1. bare (100) face of TiN, MoCl5 adsorbed on a full inhibitor layer of pyridine (bound by pyridine → C5H4N* + ½ H2; 4.5 per nm²), less one molecule per cell,, cell footprint 1.78 nm²: transition-state theory on optB88-vdW//r²SCAN+rVV10 (remark: not checked against measurements; with estimated vibrations) Arrhenius parameter Ea of molecular desorption at 400 °C 2.79 eV, log10 of the rate coefficient for molecular desorption in s⁻¹ at 250 °C -7.6, log10 of the rate coefficient for molecular desorption in s⁻¹ at 400 °C -1.6, log10 of the rate coefficient for molecular desorption in s⁻¹ at 550 °C 2.2
2. (0001)-oriented α-Al2O3 with a hydroxylated surface (15.3 bridging OH sites/nm²), ordered monolayer of the silanetriol C2H8O3Si (O-H* + R-Si(OH)3 → O-Si(OH)2R* + H2O, R = ethyl): r²SCAN+rVV10 on rev-vdW-DF2 geometries (remark: this kind of calculation missed its lab check; the silanes aren't cross-linked) most favorable packing density by energy per molecule (3.41 or 5.11) 3.41 molecules/nm²
3. W(110) (clean surface), reaction Hf(NEtMe)4 → Hf(NEtMe)3* + NEtMe* (Hf(NEtMe)4 = tetrakis(ethylmethylamido)hafnium) at a full inhibitor layer of trimethoxy(propyl)silane (bound by Si(nPr)(OMe)3 → SiC5H13O2* + CH2O* + ½ H2; 2.0 per nm²), surface cell area 1.48 nm², p = 10 Pa: transition-state theory on r²SCAN+rVV10 (remark: not checked against measurements; from a constrained structure, not a true saddle; the inhibitors move aside, over an unknown barrier; with estimated vibrations) log10 of the attempt frequency for reaction from the adsorbed state in s⁻¹ at 250 °C 9.6, log10 k_fwd (k_fwd in s⁻¹, adsorbed reactant) at 250 °C -30.4
4. t-phase (P42/nmc) HfO2 with Mo dopants on 12.5% and compensating vacancies on 6.25% of the cation sublattice, zero external stress, random alloy modelled by one Hf26Mo4O64 SQS: DFT-PBEsol (remark: the same calculation in r2SCAN+rVV10 missed its lab check; the tetragonal cell is distorted, and is tetragonal only on average) energy above the polar orthorhombic phase (Pca2_1) -1.9 meV per formula unit
5. cleavage of the Si-Si bond in the Si model cluster SiH(SiH3)2-SiH3 by HO2⁻ in aqueous solution with retention of the anion's O-O bond, associative pathway, 3 additional explicit waters, etchant concentration 1 mol/L: ωB97M-V/C-PCM//B3LYP-D4 (remark: this method missed its lab check) free energy of the pre-reaction complex with respect to the isolated reactants at 25 °C 24.4 kJ/mol, Gibbs free energy of the first transition state (Si-O bond formation) relative to the separated reactants at 25 °C 28.5 kJ/mol, Gibbs free energy of the intermediate (adduct) relative to the separated reactants at 25 °C 19.4 kJ/mol, relative Gibbs free energy of transition state 2 at 25 °C (Si–Si bond cleavage and H transfer, separated reactants taken as zero) 78.8 kJ/mol, Gibbs energy ΔG of the post-reactive complex relative to the reactants at infinite separation (25 °C) -43.6 kJ/mol
6. MoCl5 + HI → MoCl4I + HCl (gas-phase protonolysis): transition-state theory with Eckart tunneling on PBE0-D3(BJ)//ωB97X-D3(BJ) (remark: the same calculation in ωB97M-V missed its lab check on rates) log10 k at 100 °C (high-pressure limit, k in cm³ molecule⁻¹ s⁻¹) -15.5, log10 k at 200 °C (high-pressure limit, k in cm³ molecule⁻¹ s⁻¹) -15.1, log10 k at 300 °C (high-pressure limit, k in cm³ molecule⁻¹ s⁻¹) -14.8, log10 k at 400 °C (high-pressure limit, k in cm³ molecule⁻¹ s⁻¹) -14.6
7. amorphous indium gallium zinc oxide with an atomic ratio of In:Ga:Zn = 1:3:6, O atom (bonded to 4 Zn; 3.51 Å from the defect) at interstitial H (charge -1; as a hydroxyl; nearest metals Zn at 2.4 Å, Zn at 2.4 Å, In at 2.6 Å, Zn at 2.7 Å and Zn at 2.7 Å): HSE06 on r²SCAN geometries (remark: such values missed their lab check; a learned potential made the glass; metals trap two of the electrons, and in HSE06 such forms are almost never as stable as charge +1) ¹⁷O C_Q 1.68 MHz
8. Si(100)-(2×1):H with H–Si–Si–H dimers, surface Si atom (bonded to H and 2 Si, and to C of the adsorbate; 0.1 Å above the adsorbate-free surface's top heavy atom; one of 2 alike) beside reacted CO (inserted into a surface Si-Si bond), θ = 0.85 nm⁻²: r²SCAN on r²SCAN+rVV10 geometries (remark: other products may be lower) net Bader charge of the silicon atom in the ground state 1.27 e, Si Bader charge (core-hole state, incl. hole charge) -0.10 e
9. the gas-phase reaction ZnH(OH) → Zn + H2O: transition-state theory on r²SCAN-D4//PBE0-D3(BJ) (remark: not checked against measurements; the program warned about an electronic state) base-10 logarithm of the high-pressure limiting rate constant (in s⁻¹) at 200 °C -15.2, base-10 logarithm of the high-pressure limiting rate constant (in s⁻¹) at 300 °C -10.0, base-10 logarithm of the high-pressure limiting rate constant (in s⁻¹) at 400 °C -6.4
10. polar orthorhombic (Pca21) ZrO2 with Mg on 3.12% of the cation sites and compensating vacancies on 1.56% of the O sites, (001) film at +3% biaxial strain, one quasi-random Zr31MgO63 cell: DFT (LDA) (remark: not checked against measurements) a 5.359 Å, unit-cell parameter b 5.165 Å, lattice parameter c 4.949 Å
11. clean GaN(11-20), reaction GaH(g) → GaH* (adsorption of a growth species), 1.14 nm² cell: rev-vdW-DF2//r²SCAN+rVV10 (remark: not checked against measurements) adsorption energy (negative if bound) -2.48 eV
12. adsorbed oxygen atom on a freestanding β-Sb monolayer: DFT-HSE06 (remark: depends on the cell's size; not checked against measurements) E_form (neutral, from O2 gas) -1.20 eV